DFT results

Q: What does r2SCAN+SOC give for hole carriers in monoclinic TeS2 (space group C2)?
A: The Seebeck coefficient (1e+18 cm⁻³ doping, 600 K) is 634 μV K⁻¹, the Seebeck coefficient (1e+19 cm⁻³ doping, 600 K) is 437 μV K⁻¹, the Seebeck coefficient (1e+20 cm⁻³ doping, 600 K) is 243 μV K⁻¹ and the Seebeck coefficient (1e+21 cm⁻³ doping, 600 K) is 85 μV K⁻¹.

Task: estimate the HSE06 result for holes in ErCl3 (space group C2/m).
Answer: Seebeck coefficient (1e+18 cm⁻³ doping, 600 K) 708 μV K⁻¹, Seebeck coefficient (1e+19 cm⁻³ doping, 600 K) 510 μV K⁻¹, Seebeck coefficient (1e+20 cm⁻³ doping, 600 K) 314 μV K⁻¹ and Seebeck coefficient (1e+21 cm⁻³ doping, 600 K) 137 μV K⁻¹

Q: What does r2SCAN+SOC give for holes in Cs5Nb2S4Cl9 (space group Immm)?
A: The Seebeck coefficient (1e+18 cm⁻³ doping, 600 K) is 690 μV K⁻¹, the Seebeck coefficient (1e+19 cm⁻³ doping, 600 K) is 491 μV K⁻¹, the Seebeck coefficient (1e+20 cm⁻³ doping, 600 K) is 291 μV K⁻¹ and the Seebeck coefficient (1e+21 cm⁻³ doping, 600 K) is 70 μV K⁻¹.

Q: What does r2SCAN+SOC give for hole carriers in monoclinic MgInF5 (space group C2/c) (remark: The holes are so heavy that they may hop rather than move in bands, which the calculation assumes)?
A: The Seebeck coefficient (1e+18 cm⁻³ doping, 600 K) is 845 μV K⁻¹, the Seebeck coefficient (1e+19 cm⁻³ doping, 600 K) is 646 μV K⁻¹, the Seebeck coefficient (1e+20 cm⁻³ doping, 600 K) is 448 μV K⁻¹ and the Seebeck coefficient (1e+21 cm⁻³ doping, 600 K) is 252 μV K⁻¹.

Task: estimate the r2SCAN+SOC result for hole carriers in monoclinic MgBe2S3 (space group Cc).
Answer: Seebeck coefficient (1e+18 cm⁻³ doping, 600 K) 700 μV K⁻¹, Seebeck coefficient (1e+19 cm⁻³ doping, 600 K) 502 μV K⁻¹, Seebeck coefficient (1e+20 cm⁻³ doping, 600 K) 310 μV K⁻¹ and Seebeck coefficient (1e+21 cm⁻³ doping, 600 K) 145 μV K⁻¹

Q: What does r2SCAN+SOC give for electron carriers in monoclinic La4N2S3 (space group C2/m)?
A: The Seebeck coefficient (1e+18 cm⁻³ doping, 600 K) is -633 μV K⁻¹, the Seebeck coefficient (1e+19 cm⁻³ doping, 600 K) is -435 μV K⁻¹, the Seebeck coefficient (1e+20 cm⁻³ doping, 600 K) is -238 μV K⁻¹ and the Seebeck coefficient (1e+21 cm⁻³ doping, 600 K) is -58 μV K⁻¹.

Q: What does r2SCAN+SOC give for hole carriers in rhombohedral Na8CeSi6O18 (space group R-3m) (remark: The holes are so heavy that they may hop rather than move in bands, which the calculation assumes)?
A: The Seebeck coefficient (1e+18 cm⁻³ doping, 600 K) is 817 μV K⁻¹, the Seebeck coefficient (1e+19 cm⁻³ doping, 600 K) is 619 μV K⁻¹, the Seebeck coefficient (1e+20 cm⁻³ doping, 600 K) is 420 μV K⁻¹ and the Seebeck coefficient (1e+21 cm⁻³ doping, 600 K) is 224 μV K⁻¹.

Task: estimate the HSE06+SOC result for electrons in chalcopyrite AgGaS2 (space group I-42d).
Answer: Seebeck coefficient (1e+18 cm⁻³ doping, 600 K) -375 μV K⁻¹, Seebeck coefficient (1e+19 cm⁻³ doping, 600 K) -188 μV K⁻¹ and Seebeck coefficient (1e+20 cm⁻³ doping, 600 K) -60 μV K⁻¹